Simulation summary

transition state in the aqueous cleavage of the Ta-O bond of TaO(OH)2-OTaO(OH)2 (a cluster model of Ta2O5) by water (helped by NH3), 3 further explicit waters, etchant at 1 mol/L, hydrolysis; at this point: Ta-O breaks by B3LYP-D4/C-PCM → Ta(central)–O(leaving) bond length 3.264 Å, imaginary frequency magnitude 45 cm-1
gaseous TaOF3 by PBE0-D3(BJ) → d_Ta-O (central atom-ligand bond) 1.701 Å, d_Ta-F (central atom-ligand bond) 1.859 Å, intrinsic atomic orbital partial charge on the central tantalum 2.04 e, Bader charge of the central Ta atom 2.97 e
gaseous Ta(O)Me2⁻, singlet, anion of: dimethyloxotantalum by ωB97X-D3(BJ) → internuclear separation R(Ta–O) 1.737 Å, distance between the central Ta atom and a coordinating C atom 2.194 Å, C–Ta–C angle 132 degrees, θ_min(C–Ta–O) 111 degrees, widest angle at tantalum between Ta–C and Ta–O bonds 112 degrees
the gas-phase protolysis TaCl5 + CH3OH → Ta(CH3O)Cl4 + HCl by ωB97X-D3(BJ) → Ta-O bond length in the first product (bond formed by the reaction) 1.84 Å, Ta-O Mayer BO (bond formed, product 1) 1.25, Hirshfeld stockholder charge on the first product's tantalum atom 0.65 e, interatomic distance R(H-Cl) of the newly created bond in the second product 1.28 Å, Mayer bond order of the new H-Cl bond in the second product 0.99
transition state in the aqueous cleavage of the Ta-O bond of TaO(OH)2-OTaO(OH)2 (a cluster model of Ta2O5) by acid hydrolysis with H3O⁺, 1 further explicit water, etchant at 1 mol/L, hydrolysis; at this point: Ta-O breaks by B3LYP-D4/C-PCM → Ta(central)–O(leaving) bond length 3.250 Å, imaginary frequency magnitude 58 cm-1
gaseous Ta(O)Me3, name: trimethyloxotantalum by ωB97X-D3(BJ) → internuclear separation R(Ta–O) 1.711 Å, distance between the central Ta atom and a coordinating C atom 2.156 Å, C–Ta–C angle 111 degrees, C–Ta–O angle 108 degrees
gaseous Ta(OH), name: hydroxotantalum by ωB97X-D3(BJ) → internuclear separation R(Ta–O) 1.826 Å
TS2 for Ta–O cleavage in TaO(OH)₂-OTaO(OH)₂ (Ta₂O₅ cluster model) by HF + H₃O⁺ in water, 3 further explicit waters, etchant at 1 mol/L, its parts already together, a path on which the metal first binds the new group; at this point: 2 H transfers by B3LYP-D4/C-PCM → Ta(central)–O(leaving) bond length 2.021 Å, imaginary frequency magnitude 685 cm-1
gaseous Ta(OH)4 by PBE0-D3(BJ) → d_Ta-O (central atom-ligand bond) 1.904 Å, intrinsic atomic orbital partial charge on the central tantalum 1.53 e, Bader charge of the central Ta atom 2.52 e
reaction of TaF₅ with H₂O₂ to form Ta(OOH)F₄ and HF in the gas phase by ωB97X-D3(BJ) → Ta-O bond length in the first product (bond formed by the reaction) 1.96 Å, Ta-O Mayer BO (bond formed, product 1) 1.30, Hirshfeld stockholder charge on the first product's tantalum atom 0.93 e, interatomic distance R(H-F) of the newly created bond in the second product 0.93 Å, Mayer bond order of the new H-F bond in the second product 0.97
Cu in Fm-3m, Ta-O pair (Ta on Cu's site and interstitial O), 108-site supercell by r²SCAN → Ta–O separation in the most stable configuration found 1.91 Å
gaseous TaOCl⁺, doublet, cation of: chlorooxotantalum by ωB97X-D3(BJ) → internuclear separation R(Ta–O) 1.666 Å, internuclear separation R(Ta–Cl) 2.200 Å, Cl–Ta–O angle 105 degrees
gaseous TaO(NH2)3 by PBE0-D3(BJ) (remark: a structure keeps a stray imaginary mode) → d_Ta-O (central atom-ligand bond) 1.712 Å, d_Ta-N (central atom-ligand bond) 1.983 Å, intrinsic atomic orbital partial charge on the central tantalum 1.63 e, Bader charge of the central Ta atom 2.70 e
gaseous Ta(OEt)4⁺, singlet, cation of: tetraethoxotantalum by ωB97X-D3(BJ) → distance between the central Ta atom and a coordinating O atom 1.831 Å, smallest O–Ta–O valence angle 109 degrees, widest O–Ta–O angle 110 degrees
gaseous Ta(O)H⁺, doublet, cation of: hydridooxotantalum by ωB97X-D3(BJ) (remark: a ground state's spin is unsure) → internuclear separation R(Ta–O) 1.658 Å, internuclear separation R(Ta–H) 1.738 Å, H–Ta–O angle 98 degrees
gaseous TaO2Br, name: bromodioxotantalum by ωB97X-D3(BJ) → distance between the central Ta atom and a coordinating O atom 1.722 Å, internuclear separation R(Ta–Br) 2.461 Å, Br–Ta–O angle 113 degrees, O–Ta–O angle 108 degrees
gaseous TaOCl2⁺, singlet, cation of: dichlorooxotantalum by ωB97X-D3(BJ) → internuclear separation R(Ta–O) 1.672 Å, distance between the central Ta atom and a coordinating Cl atom 2.216 Å, Cl–Ta–Cl angle 109 degrees, Cl–Ta–O angle 106 degrees
second transition state in the aqueous cleavage of the Ta-O bond of TaO(OH)2-OTaO(OH)2 (a cluster model of Ta2O5) by acetic acid, 3 further explicit waters, etchant at 1 mol/L, a path on which the metal first binds the new group; at this point: H transfer by B3LYP-D4/C-PCM → Ta(central)–O(leaving) bond length 2.100 Å, imaginary frequency magnitude 920 cm-1
reaction intermediate for cleavage of the Ta–O bond in TaO(OH)₂-OTaO(OH)₂ (Ta₂O₅ cluster model) by NH₃ in aqueous solution, 3 further explicit waters, etchant at 1 mol/L, a path on which the metal first binds the new group; at this point: with the bond whole and a new group other than water on the metal by B3LYP-D4/C-PCM → Ta(central)–O(leaving) bond length 1.899 Å, Ta–N bond distance (new bond) 2.336 Å, angle between the newly bound group and the leaving group at the reaction center 83 degrees
gaseous Ta(OEt), name: ethoxotantalum by ωB97X-D3(BJ) → internuclear separation R(Ta–O) 1.812 Å